DFT results

- Pt3Cd3Ge2 (space group No. 25): PBEsol mass per unit volume 12.32 g/cm³, average nearest-neighbor distance ⟨dNN⟩ 2.649 Å, cell length a 4.002 Å, b lattice parameter 6.824 Å, c-axis length 5.270 Å, mean bond length between the Ge site and its 12 nearest neighbours 3.014 Å
- τ-Hf2Ni21B6: PBE maximum local spin moment 0.000 μ_B
- TbIrSi2 (space group No. 71): PET-OMat-S (machine-learned potential) mean atomic volume 18.0 Å3/atom
- Lu2AgGa (space group No. 123), 6 GPa: PBE+SOC DOS near EF (about ±0.2 eV) 0.524 states/eV per atom
- AgCuCl2 (space group R-3m): PBE minimum optical phonon frequency ω_min at the Γ point (imaginary modes negative) -67.18 cm⁻¹
- ordered RuSn0.75Si0.25 (space group No. 146): PET-MAD-S 1.6 (machine-learned potential) bulk modulus B 147 GPa
- Zn4TeSe2S (space group No. 111): Stillinger-Weber (force field) second-order elastic constant C44 40.62 GPa, VRH Poisson's ratio 0.309, vL (polycrystal) 4.849 km/s, S-wave velocity of the polycrystalline material 2.550 km/s, elastic-constant Debye temperature TD 296.1 K
- cubic magnesium silicide: optB88-vdW VRH Poisson's ratio 0.176, vL (polycrystal) 7.898 km/s, S-wave velocity of the polycrystalline material 4.954 km/s, elastic-constant Debye temperature TD 582.0 K [experiment: Poisson's ratio 0.18, Debye temperature 450 K (300 K)]
- S (space group P3121): HSEsol computed E_gap 2.71 eV [experiment: S (Fddd): band gap 2.6 eV (300 K)]
- Sr2HfMnO6 (space group No. 123), initial space group P4/mmm: AM05 (remark: not the ground state) computed E_gap 0.00 eV
- TaAg3 (space group Pm-3m), on the lattice of TaRu3: PBE+SOC DOS near EF (about ±0.2 eV) 1.521 states/eV per atom, average band velocity magnitude at EF 1.930 10⁵ m/s
- CaZn3O4 (space group No. 38): mBJ effective mass of electrons 0.41 m_e
- La3Ti2N3O4 (space group No. 119), (001)-plane biaxial strain: -1.5%: PBE mean atomic volume 13.4 Å3/atom
- ordered WS0.5Se1.5 (space group No. 187), under uniaxial strain of -3% in the [11-20] direction: LDA computed E_gap 0.49 eV
- CuAu-ordered GaSb0.5As0.5, (001)-plane biaxial strain: -0.5%: PBE cell length a 4.214 Å, c-axis length 6.008 Å, mass per unit volume 5.232 g/cm³, average nearest-neighbor distance ⟨dNN⟩ 2.559 Å, minimum distance from As to its nearest neighbors 2.530 Å, maximum distance from As to its first-shell neighbors 2.530 Å
- GdCo4B4 (space group No. 137): MACE-MPA-0 (machine-learned potential) mean atomic volume 9.8 Å3/atom
- CdGeP2 (space group R3m), -3% biaxial strain in the (0001) plane: PBEsol perpendicular strain ε⊥ along the (0001) normal 2.164 %
- Co3Pd (space group No. 44), FM: TPSS computed E_gap 0.00 eV
- VSnS3Se (space group P3m1), -2.4% uniaxial strain along [1-100]: PBE+D3(BJ) DOS near EF (about ±0.2 eV) 0.351 states/eV per atom, spin polarization near the Fermi level 74.92 %, maximum local spin moment 1.183 μ_B, E_strain 3.382 meV atom⁻¹, uniaxial stress (+ tensile, − compressive) -2.256 GPa
- Ca2BiNbO6 (space group No. 87): r2SCAN hole conductivity effective mass (directional harmonic mean) 0.448 m_e
- YAl3Ga2N6 (space group P3m1): PBEsol effective mass of electrons 0.45 m_e
- Ba3ZrTi2O9 (space group No. 99): PBEsol enthalpy of formation -3.26 eV/atom
- BaCoOSe (space group Cmcm), -1.2% biaxial strain in the (001) plane: PBEsol mean atomic volume 19.3 Å3/atom
- Ba2LiScO4 (space group No. 123), (001)-plane biaxial strain: +1%: RPBE effective mass of electrons 0.53 m_e